Computed values

compound; case; method; remark; result
the reaction SiHN(CH3)2* → N(CH3)2* + SiH* on Ni/Si-terminated NiSi(010) (axes b < a < c); -; harmonic transition-state theory on r2SCAN+rVV10//rev-vdW-DF2; the same calculation in rev-vdW-DF2 missed its lab check on barriers; "log10 of the forward rate constant in s⁻¹ at 200 °C 10.0; log10 of the forward rate constant in s⁻¹ at 300 °C 10.6; log10 of the forward rate constant in s⁻¹ at 400 °C 11.1; log10 of the reverse reaction rate per site in s⁻¹ at unit coverages and 300 °C 11.5"
the reaction SiH3Cl* → SiH3* + Cl* on Si-terminated tetragonal MoSi2(112) precovered with 3.6 (Cp) per nm²; 1.65 nm² cell; harmonic transition-state theory on rev-vdW-DF2; "this method missed its lab check on clean surfaces' barriers; the barrier may be too high, as the path starts above the reactants' lowest state; the layer rearranges into a higher form than its reference, and a lower one may exist; the search may have missed a lower arrangement of the layer"; "log10 of the forward rate constant in s⁻¹ at 200 °C -1.3; log10 of the forward rate constant in s⁻¹ at 300 °C 0.9; log10 of the forward rate constant in s⁻¹ at 400 °C 2.5; log10(sr) at 300 °C, with sr the reactive sticking coefficient without blocking by the layer -12.5"
reaction ScCp3* → ScCp2* + (Cp)* on Al/Sc-terminated Al3Sc(111) precovered with 10.3 Sc per nm²; periodic surface cell of 2.03 square nanometres; harmonic transition-state theory on optB88-vdW//rev-vdW-DF2; "the same calculation in rev-vdW-DF2 missed its lab check on clean surfaces' barriers; an adsorbed state may be short-lived; it may split as it lands; the program warned about an electronic state; only an estimate, as no saddle converged; may be too fast, as any rise to the separated fragments isn't counted"; "log10 of the forward rate constant in s⁻¹ at 200 °C 8.8; log10 of the forward rate constant in s⁻¹ at 300 °C 9.7; log10 of the forward rate constant in s⁻¹ at 400 °C 10.2"
reaction Rh(Me-amd)(CO)2* + H* → Rh(CO)2* + HMe-amd* on Rh(111) precovered with 10.2 H per nm²; 1.57 nm² cell, HMe-amd: N,N'-dimethylacetamidine, Me-amd: N,N'-dimethylacetamidinate; harmonic transition-state theory on RPBE//rev-vdW-DF2; "a ligand is bound by another atom than usual; the barrier may be far too high, as the path may not begin at the reactant's lowest pose; DFT didn't follow the whole path; may be too fast, as any rise to the separated fragments isn't counted"; "log10(kf/s⁻¹) at 200 °C, per site at unit coverages 5.5; log10(kf/s⁻¹) at 300 °C, per site at unit coverages 7.0; log10(kf/s⁻¹) at 400 °C, per site at unit coverages 8.1"
I abstraction from adsorbed Al(N(CH3)2)2I, yielding Al(N(CH3)2)2* + I*, on the Al-terminated (110) surface of D023 ZrAl3; -; harmonic transition-state theory on r2SCAN+rVV10//rev-vdW-DF2; the same calculation in rev-vdW-DF2 missed its lab check on barriers; "log10 of the forward rate constant in s⁻¹ at 200 °C 8.9; log10 of the forward rate constant in s⁻¹ at 300 °C 9.5; log10 of the forward rate constant in s⁻¹ at 400 °C 10.0; log10 of the reverse reaction rate per site in s⁻¹ at unit coverages and 300 °C 7.9; log10 of the reactive sticking coefficient at 300 °C 0.0"
bond-breaking step (CH3)3CNH2* → CH3C(CH2)(CH3)NH2* + H* on oxygen-precovered ruthenium (0001), 9.8 O nm⁻²; periodic surface cell of 1.02 square nanometres; harmonic transition-state theory on rev-vdW-DF2; "this method missed its lab check on clean surfaces' barriers; may be too fast, as any rise to the separated fragments isn't counted"; "log10 of the forward rate constant in s⁻¹ at 200 °C 5.3; log10 of the forward rate constant in s⁻¹ at 300 °C 6.5; log10 of the forward rate constant in s⁻¹ at 400 °C 7.4"
reaction HI* → H* + I* on Mo(110) precovered with 2.3 acac per nm²; 1.75 nm² cell, acac: acetylacetonate; harmonic transition-state theory on optB88-vdW//rev-vdW-DF2; "the same calculation in rev-vdW-DF2 missed its lab check on clean surfaces' barriers; the layer has a lower arrangement that the search missed; the saddle is mainly another motion than the bond's breaking"; "log10 of the forward rate constant in s⁻¹ at 200 °C 6.7; log10 of the forward rate constant in s⁻¹ at 300 °C 7.8; log10 of the forward rate constant in s⁻¹ at 400 °C 8.5"
the reaction Si3H8* → SiH3SiH2* + SiH3* on Si-terminated Mo3Si(110) precovered with 14.8 F per nm²; 1.35 nm² cell; harmonic transition-state theory on rev-vdW-DF2; "this method missed its lab check on clean surfaces' barriers; the surface itself rearranges; the layer rearranges into a lower form than its reference; it may split as it lands; the layer has a lower arrangement that the search missed; counts from the reactant's rearranged layer; the top may be too high, as its layer is in a higher form than the reactant's; may include a further rebuilding of the surface; the barrier may be too low, as DFT didn't follow the whole path; an earlier saddle may be higher"; "log10 of the forward rate constant in s⁻¹ at 200 °C -22.0; log10 of the forward rate constant in s⁻¹ at 300 °C -16.3; log10 of the forward rate constant in s⁻¹ at 400 °C -12.4"